First-principles data

Task: estimate the r²SCAN on HSE06 geometries result for Mg incorporated on the Si sublattice in 3C-SiC (3C polytype, charge 0, spin 1, about C3v symmetry, nucleus: Si with 4 C at 1.89 Å, 3.43 Å from the atom with the most spin, mean of 3 alike) (remark: the isotropic part lacks core polarization).
Answer: isotropic ²⁹Si hyperfine coupling a 2.33 MHz and axial ²⁹Si hyperfine coupling b (A∥ = a + 2b) -0.15 MHz